Simulation summary

Crystal; Symmetry; System; Method; Remark; Result
S3SbSc; R-3m; -; r2SCAN+D4; -; volume per atom 23.1 Å³/atom
B2GaO6Sc; R-3; -; G0W0@r2SCAN; -; calculated electronic energy gap Eg in the G0W0 approximation 7.87 eV
scandium copper silicide Sc3CuSi2; Pnma; -; DFT (r2SCAN); -; "G 62 GPa; tensile modulus 152 GPa"
Ni5Si2; Cccm; interstitial P; DFT (r2SCAN); -; change in total magnetic moment of the cell on adding one P atom 0.00 Bohr magnetons
gold iridium telluride AuIrTe4; P2/m; (100) face; r2SCAN+rVV10; -; work function Φ 5.23 eV
K2Na2NbO12W3(001) slab; Pmm2; -; DFT (r2SCAN); -; surface formation energy 0.97 J/m2
Gd2Te4O11; C2/c; -; DFT (r2SCAN); -; E_form -1.96 eV per atom
Sc2ZrN3; I4/mmm; -; DFT (r2SCAN); -; "volumetric mass density 5.33 g/cm^3; E_hull (compound itself excluded from the hull) 2 meV/atom; atomization energy per atom 6.83 eV per atom; Fermi-level density of states 0.18 per eV per atom"
Ac2Ir3Sn5; Ibam; -; DFT (r2SCAN); -; magnetic moment 0.00 Bohr magnetons per atom
Mg-Ag-Au compound MgAg2Au; I4/mmm; -; DFT (r2SCAN); -; volume per atom 17.4 Å³/atom
hafnium tungsten oxide HfWO4; P-1; -; DD-RSH-CAM with spin-orbit coupling; -; calculated energy by which the lowest direct gap exceeds the band gap with the DD-RSH-CAM functional 0.39 eV
Ca8Zn7SnO16; Cm; (100) surface; DFT (r2SCAN); -; surface formation energy 0.73 J/m2
La-Au-In compound La2AuIn3; Pmm2; -; r2SCAN+rVV10; the magnetic order is undecided; magnetic moment 0.07 Bohr magnetons per atom
C14 Laves phase BaMg2; -; -; revTPSS; -; calculated E_gap 0.00 eV
wurtzite InSb; P63mc; -; HSE06 with spin-orbit coupling; -; "minimum direct gap minus fundamental gap from HSE06 with spin-orbit coupling 0.00 eV; spin–orbit lowering of the HSE06 gap Eg 0.26 eV"
Y-Pd-Ga compound YPd5Ga2; I4/mmm; -; DFT (r2SCAN); -; bulk modulus 146 GPa